Calculated properties

Si–C bond hydrolysis of the low-k SiCOH model cluster SiF3-CH3 in liquid water, 1 further explicit water, in pure water, associative path; ωB97M-V/SMD//B3LYP-D4 (remark: this method missed its lab check); electronic complexation energy (reactant complex minus separated reactants): -11.1 kJ mol⁻¹; electronic energy of the first transition state relative to the separated reactants (2 Si-O bonds form): 13.8 kJ/mol; Eel(adduct intermediate) − Eel(separated reactants): 10.9 kJ mol⁻¹; relative electronic energy of transition state 2 (Si-C scission and H transfer, separated reactants as zero): 134.9 kJ mol⁻¹; electronic energy of the post-reactive complex measured from the reactants at infinite separation: -94.6 kJ mol⁻¹
the reaction Ir(acac)3(g) + 9/8 AlH3(N(CH3)3)(g) → Ir(s) + 9/8 AlH2(acac)(g) + 15/4 CH3CHO(g) + 33/16 C2H4(g) + 9/8 HCN(g), acac: acetylacetonate; r2SCAN+rVV10//rev-vdW-DF2 (remark: this method missed its lab check, putting depositions too far uphill); E_elec(products) − E_elec(reactants): 3.12 eV; reaction free energy at 200 °C with each gas at 1 bar: -2.43 eV; reaction free energy at 300 °C with each gas at 1 bar: -3.47 eV; reaction free energy at 400 °C with each gas at 1 bar: -4.50 eV
breaking of the silicon-silicon bond in Si(OH)3-SiH2OH (a molecular model of silicon) by HF under aqueous conditions, microsolvated by 3 extra waters, 1 mol/L etchant, associative route; DLPNO-CCSD(T)/CBS//B3LYP-D4 plus ωB97M-V/SMD solvation (remark: this method missed its lab check); ΔG‡ at 25 °C (maximum rise in G from the reactants or any prior minimum): 91.6 kJ mol⁻¹; log10 of the per-bond transition state theory rate in s⁻¹ at 25 °C in 1 M etchant: -3.2
reaction Al(C2H5)3* → Al(C2H5)2* + C2H5* on Al-terminated θ-CuAl2(001) precovered with 2.2 dmap per nm², 1.83 nm² cell, dmap: 1-dimethylamino-2-propoxide; optB88-vdW//rev-vdW-DF2 (remark: the same calculation in rev-vdW-DF2 missed its lab check on clean surfaces' barriers; the layer rearranges into a higher form than its reference, and a lower one may exist; it binds differently on the clean surface; the clean surface's cell may differ in width); ΔETS relative to the clean surface (gas-phase reference for both): 0.70 eV
tantalum chloride (TaCl4) (space group #12); RPBE//rev-vdW-DF2 (remark: not checked against measurements); heat of formation at 298 K from solid tantalum and Cl2 gas at 1 bar, with harmonic phonons: -1.212 eV atom⁻¹
atomic O adsorbed on bare tetragonal SrTiO3(001), TiO2-ended, coverage 0.83 per nm²; RPBE-D3//r2SCAN+rVV10 (remark: not checked against measurements; the real surface's reconstruction is left out); adsorption energy (negative if bound): -2.50 eV; adsorption energy using one-half the total energy of free O2 as the zero: 0.40 eV
clean Ru(0001), dichlorobis(cyclopentadienyl)hafnium adsorbed on a full inhibitor layer of butanethiol (bound by BuSH → C4H9S* + ½ H2; 5.7 per nm²), less one molecule per cell,, cell footprint 1.57 nm², gas pressure set to 10 Pa; transition-state theory on r2SCAN+rVV10 (remark: not checked against measurements; with estimated vibrations); log10 of the equilibrium fractional coverage by the intact molecule at 250 °C, ignoring reactions: -8.8
a-In–Ga–Zn–O with cation ratio In:Ga:Zn = 1:2:1, Ga atom (bonded to 4 O; 3.48 Å from the defect) at interstitial H (charge -1; as H on metal; nearest metals Zn at 1.5 Å, Ga at 2.1 Å, In at 3.3 Å, Zn at 3.4 Å and Ga at 3.5 Å); HSE06 on r2SCAN geometries (remark: such values missed their lab check; a learned potential made the glass; usually not the lowest form at this charge; includes a lasting rearrangement of the glass); ⁷¹Ga quadrupole coupling C_Q (eQV_zz/h): 27.4 MHz
InGaZnO4 glass, reaction Ga-O + HF → Ga-F + H-O of one molecule with one Ga-O bond, Ga–O scission at a site chosen as representative, 1.9 Å bond, target Ga bound to 5 O, leaving-group O shared by 1 Ga and 3 In at 95°, 97° and 134° to the cleaved bond; r2SCAN+rVV10 (remark: a learned potential made the glass; other bonds change too; the molecule falls apart with no barrier; the attacked bond doesn't fully break); ΔE_ZPE for the reaction (starting from the free gas and the empty glass): 0.09 eV
reactant complex of the gas-phase ligand exchange MoO2Cl2 + Al(N(CH3)2)3 → MoO2(N(CH3)2)Cl + Al(N(CH3)2)2Cl, 2S+1 = 1; ωB97M-V//ωB97X-D3(BJ) (remark: not checked against measurements); enthalpy relative to the separated reactants at 298 K: -128.8 kJ mol⁻¹
the gas-phase dissociative electron attachment e⁻ + SnCl2(NH2) → SnCl(NH2) + Cl⁻; B2GP-PLYP-D3(BJ)//ωB97X-D3(BJ) (remark: not checked against measurements); minimum energy thermochemically required for the reaction at 0 K: -1.68 eV
bare Cu(111), surface Cu atom (bonded to 9 Cu, and to O of the adsorbate; 0.1 Å above the adsorbate-free surface's top heavy atom) beside intact adsorbed H2O, coverage 1.14 per nm²; r2SCAN+rVV10; shortest Cu–Cu bond: 2.54 Å; longest Cu–Cu bond length: 2.55 Å; Cu–O(ads) bond length: 2.21 Å
splitting of the silicon–nitrogen bond of Si(OH)2-NH in the Si(OH)2NH(SiH2NH) ring, a molecular model of silicon nitride, through H3O⁺-mediated acid hydrolysis in water, microsolvated by 3 extra waters, 1 mol/L etchant, associative route; ωB97M-V/SMD//B3LYP-D4 (remark: this method missed its lab check; ωB97M-V's Si-N barriers are far below those from measured etch rates); ΔG‡ at 25 °C (maximum rise in G from the reactants or any prior minimum): 5.6 kJ mol⁻¹; log10 of the per-bond transition state theory rate in s⁻¹ at 25 °C in 1 M etchant: 11.8
H-covered Si(001)-2×1, reaction SnCl4(g) + H* → SnCl3* + HCl(g) (exchange with a surface group; the two bonds swap partners) at a surface Si atom, A = 2.36 nm² per surface cell; HSE06-D3(BJ)//r2SCAN+rVV10 (remark: not checked against measurements; a higher saddle may lie on the way; other bonds change too); ΔE‡ (from the adsorbed state): 1.07 eV; TS energy vs. separated reactants: 0.51 eV; ΔE‡_rev (adsorbed products): 1.41 eV; effective energy barrier including the desorption step (largest climb from any state to any later state): 1.07 eV
NH3-assisted hydrolysis of the Si–O bond in the SiO2 cluster model Si(OH)2F-OSi(OH)3 in aqueous solution, microsolvated by 3 extra waters, 1 mol/L etchant, associative route; PBE0-D3(BJ)/SMD//B3LYP-D4 (remark: this method missed its lab check); Gibbs energy ΔG of the post-reactive complex relative to the reactants at infinite separation (25 °C): 7.6 kJ mol⁻¹
Ti(NH3)Cl4* → TiCl4* + NH3* on N/Ti-terminated TiN(100); harmonic transition-state theory on rev-vdW-DF2 (remark: this method missed its lab check on barriers; a lower minimum than the products' lies just after the saddle; only an estimate, as no saddle converged); log10 of the backward rate constant in site⁻¹ s⁻¹ at 300 °C and unit coverages: 8.0
iridium oxide (IrO2) (space group #136), O-site Ru, chemical potentials bounded by the elemental phases or spontaneous vacancy formation, competing compounds not considered; r2SCAN (remark: not checked against measurements); defect formation energy of dissolved Ru, Ir-rich chemical potentials, bulk Ru reference: 5.07 eV; defect formation energy of dissolved Ru, O-rich chemical potentials, bulk Ru reference: 6.49 eV
zinc oxide (ZnO), Zn-site Al neighboring Zn-site Na, charge 0, atom: Al with 4 O at 1.75 to 1.80 Å, part of the defect; r2SCAN; Al Bader charge q (ground state): 2.47 e
O⁻ + RuOI2 dissociation channel of isolated RuO2I2⁻; ωB97M-V//ωB97X-D3(BJ) (remark: not checked against measurements; unsure, as CCSD(T) disagrees; a ground state's spin is unsure); ΔE of dissociation at 0 K: 5.80 eV
H interstitial in amorphous In-Zn-O (In:Zn = 2:1), structure 7, 168 atoms per cell, EF = EC, μ = ½E(H2); HSE06 (relaxed in HSE06) (remark: a learned potential made the glass; not checked against measurements; includes a lasting rearrangement of the glass); formation energy at the energetically preferred site for a hydroxyl beside a pair of trapped electrons, net charge -1: 0.22 eV
the gas-phase reaction AsH2Cl → AsH + HCl; r2SCAN-D4//PBE0-D3(BJ) (remark: not checked against measurements); enthalpy change of the reaction at 298 K: 169.0 kJ mol⁻¹
the reaction Mo(CH2CHCH2)4(g) + 12 O2(g) → Mo(s) + 12 CO2(g) + 10 H2(g); rev-vdW-DF2 (remark: this method missed its lab check, putting depositions too far uphill); E_elec(products) − E_elec(reactants): -47.84 eV; reaction free energy at 200 °C with each gas at 1 bar: -54.41 eV; reaction free energy at 300 °C with each gas at 1 bar: -55.47 eV; reaction free energy at 400 °C with each gas at 1 bar: -56.56 eV
gas-phase reaction Ir(CH2CHCHCH2)Cp → IrCp + CH2CHCHCH2; PBE0-D3(BJ) (remark: not checked against measurements); molar reaction enthalpy at 298 K: 462.6 kJ mol⁻¹; entropy of reaction at 298 K and 1 bar: 211 J/(mol K)
gas-phase addition reaction of WO2Cl2 with Si2H6 giving W(SiH3O)2Cl2; transition-state theory with Eckart tunneling on ωB97M-V//ωB97X-D3(BJ) (remark: not checked against measurements; spin-contaminated; needs a change of spin, so may be far slower; may be far slower at low pressure; a path in another spin may be far faster; strong spin-orbit coupling is left out); decadic logarithm of the fraction of reactive collisions for the singlet pathway in the infinite-pressure limit at 100 °C: -33.7; decadic logarithm of the fraction of reactive collisions for the singlet pathway in the infinite-pressure limit at 200 °C: -27.8; decadic logarithm of the fraction of reactive collisions for the singlet pathway in the infinite-pressure limit at 300 °C: -23.9; decadic logarithm of the fraction of reactive collisions for the singlet pathway in the infinite-pressure limit at 400 °C: -21.1
a-In–Ga–Zn–O with cation ratio In:Ga:Zn = 3:1:2, O atom (neighbours Zn at 1.98 Å (which has 4 O), In at 2.16 Å (5 O), In at 2.17 Å (6 O), In at 2.59 Å (5 O)), defect-free, melt-quenched sample 2, broadened by 1 eV, energy scale aligned to the experimental peak of ZnO; r2SCAN with half a core hole (remark: not checked against measurements; a learned potential made the glass); O K-edge absorption cross section at the 1st of 4 peaks: 0.69 Mb; oxygen K-edge photoabsorption cross section at peak 2 of 4: 0.71 Mb; O K-edge NEXAFS cross section at the 3rd of 4 maxima: 1.08 Mb; O K-edge absorption cross section at the 4th of 4 peaks: 0.47 Mb
gaseous TaCl5(NHMe2)⁻, doublet, anion of: pentachloro(dimethylamine)tantalum; ωB97X-D3(BJ); Hirshfeld charge of the tantalum atom: 0.40 e; min. signed Hirshfeld charge on one Cl atom: -0.33 e; highest net charge on an individual chlorine atom from Hirshfeld population analysis: -0.24 e; Hirshfeld charge on the dimethylamine ligand: 0.07 e; integrated spin density on the Ta atom (Hirshfeld partitioning): 0.77; minimum Hirshfeld spin population on any Cl atom: 0.00
gas-phase dissociation TiF4(py) → TiF3(py) + F, py: pyridine; ωB97M-V//ωB97X-D3(BJ) (remark: not checked against measurements); dissociation energy at 0 K: 5.21 eV
gas-phase reaction Hf(OMe)3(OtBu) → Hf(OMe)3 + OtBu; ωB97M(2)//PBE0-D3(BJ) (remark: not checked against measurements); ΔH_diss(298 K) of the bond: 498.7 kJ mol⁻¹
a-In–Ga–Zn–O with cation ratio In:Ga:Zn = 1:1:4, O atom (bonded to 2 Ga and 1 Zn; 3.43 Å from the defect) at an O vacancy holding one H (charge -1; as H on metal; the missing O was bonded to 4 Zn; nearest metals Zn at 1.5 Å, Zn at 1.7 Å, In at 2.1 Å, Zn at 2.7 Å and Zn at 3.3 Å); r2SCAN (remark: such values missed their lab check; a learned potential made the glass; it may ionize in a larger cell; metals trap two of the electrons, and in HSE06 such forms are almost never as stable as charge +1); ¹⁷O C_Q: 4.94 MHz; EFG asymmetry parameter η: 0.59
adsorbed GaCl3 on the Si0.5Ge0.5(100)-2×1 surface with singly H-terminated dimers (one H per dimer atom), coverage 0.82 per nm², reacted: its Ga on 1 Ge, 1 of its Cl on 1 Si, inserted into a surface bond, and in the surface 1 Ge-Si bond opened; r2SCAN+rVV10 (remark: not checked against measurements; one random arrangement of the alloy; counts from the monomer, though the vapour can be largely dimers; other products may be lower); reaction energy for chemisorption from the gas, with reaction at the surface (negative = exothermic): -0.92 eV
an extra Ir atom in amorphous Ni60Nb40, relaxed from the largest voids, mean over sites; RPBE on r2SCAN geometries (remark: the same calculation in r2SCAN missed its lab check; a learned potential made the glass; single hops understate the barrier to diffusion); smallest single-jump activation barrier: 1.41 eV
amorphous phase of Cu50Si50, melt-quenched, frozen ions; LDA + Kubo-Greenwood on PBEsol geometries (remark: the same calculation in r2SCAN missed its lab check on glasses; a learned potential made the glass); resistivity at 0 K: 126 μΩ cm